r2SCAN predicts that nantokite (copper monochloride) has an elastic constant (C11) of 64.0 GPa, an elastic constant (C12) of 53.3 GPa and an elastic constant (C44) of 13.4 GPa. Measurements on it find a C11 of 45.4 GPa (sphalerite), a C12 of 36.2 GPa (sphalerite, 300 K) and a C44 of 15.7 GPa (cubic ZnS structure). r2SCAN predicts that triclinic Au4GaSb (P-1) has an elastic constant (C45) of -3.4 GPa, an elastic constant (C46) of -8.5 GPa and an elastic constant (C56) of 8.0 GPa. r2SCAN+rVV10 gives GeSi2Se6 (C2/c) an elastic constant (C46) of 5.2 GPa. r2SCAN+rVV10 predicts that monoclinic ordered Sr0.5Ca0.5Sb2 (Pm) has an elastic constant (C44) of 28.4 GPa, an elastic constant (C55) of 13.0 GPa, an elastic constant (C66) of 32.9 GPa, an elastic constant (C15) of 8.3 GPa, an elastic constant (C25) of -5.7 GPa and an elastic constant (C35) of 4.3 GPa.